Computed values

glassy HfF4, ligand transfer F* + Si(CH3)4 → CH3* + SiF(CH3)3, which hands CH3 to a top Hf atom (originally bonded to 6 F), 1.39 nm² cell by r2SCAN+rVV10 (remark: one site of one small amorphous model) -> interatomic C-Hf distance in the activated complex (bond made by the reaction) 2.29 angstrom, interatomic Si-F distance in the activated complex (bond made by the reaction) 2.01 angstrom, silicon-carbon distance in the transition-state geometry, for the bond that breaks 2.44 angstrom, fluorine-hafnium distance in the transition-state geometry, for the bond that breaks 2.01 angstrom, minimum possible magnitude of the TS imaginary frequency 219 1/cm
fluorinated monoclinic HfO2(-111) surface at a F coverage of 18.3 nm⁻², ligand transfer F* + Al(C2H5)3 → C2H5* + AlF(C2H5)2, which hands C2H5 to a top Hf atom (originally bonded to 5 F and 3 O), 1.31 nm² cell by r2SCAN+rVV10 (remark: the starting site has a lower form; the surface is metastable, as it has a lower form) -> interatomic C-Hf distance in the activated complex (bond made by the reaction) 2.35 angstrom, interatomic Al-F distance in the activated complex (bond made by the reaction) 1.77 angstrom, aluminum-carbon distance in the transition-state geometry, for the bond that breaks 2.47 angstrom, fluorine-hafnium distance in the transition-state geometry, for the bond that breaks 2.11 angstrom, minimum possible magnitude of the TS imaginary frequency 76 1/cm